DFT results

r2SCAN predicts that Na₃SmY₂S₆ [C2/m] has a V/N of 23 Å³/atom.
r2SCAN predicts that ScHf2Zn3 [P4/mmm] has a V/N of 18 Å³/atom.